Calculated properties

Task: estimate the HISS result for a P vacancy decorated with F near the Al2O3 on In-terminated InP(001) interface (2.0 Å deep in InP, from interface 1 at its cation-terminated top (001) face bordering Al2O3) (remark: one site in one model; one charge is only metastable; includes a wider rearrangement of the stack; its depth differs with its charge; the same calculation in HSE06 missed its lab check).
Answer: thermodynamic charge-state transition energy (0/-1) from the valence band top of InP 2.22 eV and thermodynamic charge-state transition energy (0/-2) from the valence band top of InP 2.11 eV